Calculated properties

Compound & Symmetry & System & Functional & Remark & Result \\
\hline
trigonal LaTiNi$_2$Ge$_2$ & P$\bar{3}$m1 & (0001) plane strained biaxially by +1% & DFT-PBEsol & - & N(E) within ~0.2 eV of E$_F$ 0.670 states/eV per atom; strain-induced change in total energy 2.565 meV per atom; average in-plane stress (tensile positive) 2.707 GPa \\
tetragonal VZrS$_4$ & I$\bar{4}$ & - & hybrid DFT (HSE06) & doubtful: it includes the strain energy of another functional's geometry & formation energy -1.06 eV atom⁻¹ \\